formula & symmetry & system & theory & remark & result \\
\hline
amorphous SiO$_{2}$ slab bearing 4.1 OH per square nanometer of surface & - & band of the antisymmetric Si-O stretch of O bonded to C and Si (mixed with the skeletal bend at Si bonded to C and three O; one mode per cell) at the reacting site after the step O-H* + SiPh(OMe)3 → O-SiPh(OMe)2* + MeOH, 1.5 nm² cell & r2SCAN+rVV10 & such values missed their lab check in r2SCAN+rVV10; one small patch, and a learned potential made the glass; the product may have lower forms & harmonic frequency ω 843 cm^-1; harmonic freq. (deuterated, H → D) 804 cm^-1 \\
diamond cubic Si & #227 & Sn$_\text{Si}$-N$_\text{i}$ pair, charge +1, Cs symmetry, local vibrational mode: the highest of 3 & DFT-r2SCAN & the structure may be metastable in r2SCAN & harmonic frequency ω 939 cm^-1; harmonic vibrational frequency (64-site supercell, single k-point) 943 cm^-1; localised-mode wavenumber in the harmonic approximation for ¹⁵N rather than ¹⁴N on the defect's N site 914 cm^-1; harmonic frequency with one ²⁸Si atom 1.71 Å from the defect's N replaced by ³⁰Si 936 cm^-1 \\